Computed values

low-density amorphous structure of InGaZnO4 at 5.24 grams per cubic centimetre, O atom (bonded to 2 In and 1 Ga at 1.95 to 2.16 Å), defect-free, quenched sample 7
functional: r2SCAN
remark: such values missed their lab check; a learned potential made the glass
quadrupole coupling C_Q of ¹⁷O: 4.95 MHz
field-gradient asymmetry η: 0.47

amorphous indium gallium zinc oxide with an atomic ratio of In:Ga:Zn = 2:1:1, O atom (bonded to 2 In and 2 Zn; 3.06 Å from the defect) at interstitial H (charge -1; as H on metal; nearest metals Ga at 1.6 Å, Zn at 2.4 Å, In at 2.7 Å, In at 3.3 Å and In at 3.3 Å)
functional: LAK on r²SCAN geometries
remark: such values missed their lab check; a learned potential made the glass; usually not the lowest form at this charge
quadrupole coupling C_Q of ¹⁷O: 2.28 MHz

amorphous indium gallium zinc oxide with an atomic ratio of In:Ga:Zn = 1:4:1, O atom (bonded to 3 Ga and 1 Zn; 3.48 Å from the defect) at an O vacancy holding one H (charge -1; as H on metal; the missing O was bonded to 1 In and 2 Ga; nearest metals Ga at 1.5 Å, In at 1.6 Å, Ga at 2.3 Å, Ga at 3.3 Å and Zn at 3.6 Å)
functional: HSE06 on r²SCAN geometries
remark: such values missed their lab check; a learned potential made the glass; metals trap two of the electrons, and in HSE06 such forms are almost never as stable as charge +1
quadrupole coupling C_Q of ¹⁷O: 3.87 MHz

amorphous indium gallium zinc oxide with an atomic ratio of In:Ga:Zn = 1:2:1, O atom (of a hydroxyl; neighbours Ga at 1.86 Å (which has 5 O), In at 2.14 Å (6 O), In at 2.61 Å (4 O); H at 1.006 Å; 1.01 Å from the defect) at interstitial H (charge -1; as a hydroxyl; nearest metals Ga at 2.3 Å, In at 2.4 Å, Ga at 2.6 Å, Zn at 2.6 Å and In at 2.6 Å)
functional: r2SCAN
remark: such values missed their lab check; a learned potential made the glass; metals trap two of the electrons, and in HSE06 such forms are almost never as stable as charge +1; includes a lasting rearrangement of the glass
quadrupole coupling C_Q of ¹⁷O: 4.39 MHz
field-gradient asymmetry η: 0.67

amorphous In-Ga-Zn oxide (In:Ga:Zn = 2:2:1), O atom (bonded to 1 In, 1 Ga and 1 Zn at 1.83 to 2.13 Å), defect-free, quenched sample 5
functional: LAK on r²SCAN geometries
remark: such values missed their lab check; a learned potential made the glass
quadrupole coupling C_Q of ¹⁷O: 3.68 MHz

amorphous form of In2O3, O atom (bonded to 3 In; 2.02 Å from the defect) at an O vacancy holding two H (charge +2; as one H on metal and a hydroxyl; the missing O was bonded to 4 In; nearest metals In at 2.0 Å, In at 2.1 Å, In at 2.7 Å, In at 2.8 Å and In at 3.8 Å)
functional: LAK on r²SCAN geometries
remark: such values missed their lab check; a learned potential made the glass
quadrupole coupling C_Q of ¹⁷O: 4.47 MHz

amorphous indium gallium zinc oxide with an atomic ratio of In:Ga:Zn = 3:1:2, O atom (bonded to 2 In and 2 Zn at 1.98 to 2.17 Å), defect-free, quenched sample 2
functional: r2SCAN
remark: such values missed their lab check; a learned potential made the glass; the sign means little, as η is near 1
quadrupole coupling C_Q of ¹⁷O: 3.14 MHz
field-gradient asymmetry η: 0.91

amorphous oxide of In and Ga in the atomic ratio 3:1, O atom (bonded to 3 In and 1 Ga; 3.63 Å from the defect) at interstitial H (charge +1; as a hydroxyl; nearest metals In at 2.5 Å, In at 2.6 Å, In at 2.8 Å, In at 2.9 Å and In at 2.9 Å)
functional: LAK on r²SCAN geometries
remark: such values missed their lab check; a learned potential made the glass
quadrupole coupling C_Q of ¹⁷O: 3.55 MHz

amorphous indium gallium zinc oxide with an atomic ratio of In:Ga:Zn = 4:2:3, O atom (bonded to 2 In and 2 Zn; 3.02 Å from the defect) at an O vacancy (charge 0; the missing O was bonded to 4 In; nearest metals In at 2.2 Å, In at 2.2 Å, In at 2.4 Å, In at 2.4 Å and In at 3.1 Å)
functional: r2SCAN
remark: such values missed their lab check; a learned potential made the glass
quadrupole coupling C_Q of ¹⁷O: 4.22 MHz
field-gradient asymmetry η: 0.34

amorphous indium gallium zinc oxide with an atomic ratio of In:Ga:Zn = 1:1:2, O atom (bonded to 3 In and 1 Zn; to 2 In and 2 Zn without the defect; 2.08 Å from the defect) at an O vacancy holding one H (charge -1; as H on metal; the missing O was bonded to 1 In, 1 Ga and 2 Zn; nearest metals Zn at 2.0 Å, Ga at 2.0 Å, In at 2.1 Å, Zn at 2.3 Å and Zn at 3.4 Å)
functional: LAK on r²SCAN geometries
remark: such values missed their lab check; a learned potential made the glass; it may ionize in a larger cell; metals trap two of the electrons, and in HSE06 such forms are almost never as stable as charge +1
quadrupole coupling C_Q of ¹⁷O: 1.55 MHz

amorphous indium gallium zinc oxide with an atomic ratio of In:Ga:Zn = 1:3:2, O atom (bonded to 1 Ga and 3 Zn; 3.13 Å from the defect) at an O vacancy (charge +2; the missing O was bonded to 1 In, 1 Ga and 2 Zn; nearest metals In at 2.4 Å, Zn at 2.5 Å, Zn at 2.8 Å, Ga at 3.0 Å and Ga at 3.3 Å)
functional: LAK on r²SCAN geometries
remark: such values missed their lab check; a learned potential made the glass
quadrupole coupling C_Q of ¹⁷O: -2.84 MHz

amorphous indium gallium zinc oxide with an atomic ratio of In:Ga:Zn = 2:1:2, O atom (bonded to 2 In and 1 Ga at 1.82 to 2.11 Å), defect-free, quenched sample 4
functional: r2SCAN
remark: such values missed their lab check; a learned potential made the glass
quadrupole coupling C_Q of ¹⁷O: 4.81 MHz
field-gradient asymmetry η: 0.22

amorphous indium gallium zinc oxide with an atomic ratio of In:Ga:Zn = 5:1:6, O atom (bonded to 1 In and 3 Zn; 3.64 Å from the defect) at interstitial H (charge -1; as H on metal; nearest metals Zn at 1.7 Å, Zn at 1.7 Å, Zn at 1.8 Å, In at 2.9 Å and Zn at 3.3 Å)
functional: HSE06 on r²SCAN geometries
remark: such values missed their lab check; a learned potential made the glass; usually not the lowest form at this charge; includes a lasting rearrangement of the glass
quadrupole coupling C_Q of ¹⁷O: 2.50 MHz

amorphous oxide of Ga and Zn in the atomic ratio 1:1, O atom (bonded to 2 Ga and 1 Zn; 2.84 Å from the defect) at an O vacancy holding one H (charge +1; as H on metal; the missing O was bonded to 2 Ga and 2 Zn; nearest metals Zn at 1.8 Å, Zn at 2.0 Å, Ga at 2.5 Å, Zn at 3.0 Å and Ga at 3.0 Å)
functional: r2SCAN
remark: such values missed their lab check; a learned potential made the glass
quadrupole coupling C_Q of ¹⁷O: 4.67 MHz
field-gradient asymmetry η: 0.78

amorphous form of Ga2O3, O atom (bonded to 2 Ga; 3.69 Å from the defect) at interstitial H (charge -1; as a hydroxyl; nearest metals Ga at 2.4 Å, Ga at 2.5 Å, Ga at 2.5 Å, Ga at 2.6 Å and Ga at 2.7 Å)
functional: LAK on r²SCAN geometries
remark: such values missed their lab check; a learned potential made the glass; metals trap two of the electrons, and in HSE06 such forms are almost never as stable as charge +1; includes a lasting rearrangement of the glass
quadrupole coupling C_Q of ¹⁷O: 4.48 MHz